We ran r²SCAN with semicore states on an O atom (bonded to 1 In, 1 Ga and 1 Zn at 1.84 to 2.00 Å) in reduced-density amorphous InGaZnO4 (ρ = 4.75 g cm⁻³) (defect-free, quenched sample 7) (remark: such values missed their lab check; a learned potential made the glass) and found that its ¹⁷O quadrupolar coupling constant C_Q is 5.07 MHz.